Simulation summary

* AlH(N(CH3)2) adsorbed on Al/Ru-terminated RuAl(110): rev-vdW-DF2 net Bader charge on the adsorbate 0.79 e, work function change on adsorption (one adsorbate per 1.01 nm²) -0.35 eV, highest harmonic wavenumber of the adsorbate 2988 cm-1
* CH2CH2I/Rh(111) with 1.9 acac nm⁻² preadsorbed, 1.57 nm² cell, acac: acetylacetonate: rev-vdW-DF2 (remark: an adsorbed state may be short-lived) net Bader charge on the adsorbate 0.19 e, work function change on adsorption -0.19 eV, highest harmonic wavenumber of the adsorbate 3057 cm-1
* WCl5 adsorbed on bare rutile SnO2(110), coverage 0.78 per nm², intact: r2SCAN+rVV10 (remark: the gap nearly closes, so it's sensitive to the cell and method; at best metastable, as a reacted form is lower in r2SCAN+rVV10) net Bader charge on the adsorbate 0.25 e, vacuum level shift on adsorption -0.50 eV, magnitude of the adsorbate's Hirshfeld spin moment 0.38 μB
* CH3C(CH)O adsorbed on Ir(100): rev-vdW-DF2 net Bader charge on the adsorbate -0.50 e, work function change on adsorption (one adsorbate per 1.19 nm²) -0.70 eV, highest harmonic wavenumber of the adsorbate 3054 cm-1
* C2H5* on hfac-precovered Ru(0001) (1.3 hfac/nm²), 1.59 nm² cell, hfac: hexafluoroacetylacetonate: rev-vdW-DF2 net Bader charge on the adsorbate -0.14 e, work function change on adsorption -0.24 eV, highest harmonic wavenumber of the adsorbate 3043 cm-1
* hexafluorobutadiene adsorbed on bare GaAs(110), coverage 0.74 per nm², intact: r2SCAN+rVV10 net Bader charge on the adsorbate -0.89 e, vacuum level shift on adsorption 0.46 eV
* CoCl2 adsorbed on Al/Co-terminated CoAl(110) precovered with 6.6 Cl per nm², 0.91 nm² cell: rev-vdW-DF2 net Bader charge on the adsorbate -0.74 e, work function change on adsorption 0.38 eV, highest harmonic wavenumber of the adsorbate 405 cm-1
* Ni(CH2CHCH2)2 adsorbed on the mixed aluminum/nickel-terminated (110) face of NiAl already covered with 5.3 C2H5 species per square nanometer, 0.94 nm² cell: rev-vdW-DF2 (remark: the layer has a lower arrangement that the search missed) net Bader charge on the adsorbate 0.01 e, work function change on adsorption -0.17 eV, highest harmonic wavenumber of the adsorbate 3111 cm-1
* AlCl3 on Al-terminated Al3Ti(110) with 3.6 preadsorbed CH3CH(CH3)O per nm², 1.4 nm² cell: rev-vdW-DF2 (remark: the layer rearranges into a higher form than its reference, and a lower one may exist; an adsorbed state may be short-lived) net Bader charge on the adsorbate -1.32 e, work function change on adsorption 0.66 eV, highest harmonic wavenumber of the adsorbate 423 cm-1
* TaF5 on Si-terminated TaSi2(10-12) with 6.5 preadsorbed CH3 per nm², 1.53 nm² cell: rev-vdW-DF2 (remark: the surface itself rearranges) net Bader charge on the adsorbate -0.15 e, work function change on adsorption 0.34 eV, highest harmonic wavenumber of the adsorbate 687 cm-1
* SiI3 adsorbed on Ni/Si-terminated NiSi(010) (axes b < a < c): rev-vdW-DF2 (remark: an adsorbate has partly split; some starts fell apart, so it may be short-lived) net Bader charge on the adsorbate -0.46 e, work function change on adsorption (one adsorbate per 1.16 nm²) -0.18 eV, highest harmonic wavenumber of the adsorbate 265 cm-1
* BF3 on the bare aluminum (111) surface, coverage 0.91 per nm², intact: r2SCAN+rVV10 (remark: some Bader basins are ill defined) net Bader charge on the adsorbate -0.07 e